First-principles data

formula  space group  functional  remark  calculated energy band gap [eV]
Ba2 Ge1 Pt6 Sn1  C2/m  r²SCAN  -  0.0
TiNi15Zn4  P4/mmm  r²SCAN  -  0.0
K3 O4 Tc1  Pmn2₁  HSE  -  2.4
Cr1 F1 Ho1 O4  C2/m  HSE  4f levels left out  3.8